Calculated properties

- As vacancy complexed with 2 F near the Al2O3/As-terminated In0.5Ga0.5As(001) heterointerface, depth 1.1 Å in the In0.5Ga0.5As, upper As-terminated (001) face against Al2O3, interface 1: HSE06 (remark: one site in one model; shallow levels aren't counted) sole stable charge state within the In0.5Ga0.5As band gap 1 e